DFT results

Compound; Symmetry; System; Method; κL along c at 300 K (HSE06, phonon BTE) [W/m-K]
Cu2SnSe2S; Cmc21; temperature: 300; HSE06; 5.68
h-YInO3; -; temperature: 300; HSE06; 12.17
sulvanite Cu3NbSe4; P-43m; temperature: 300; HSE06; 4.51
BaSr2UN4; Fmm2; temperature: 300; HSE06; 3.04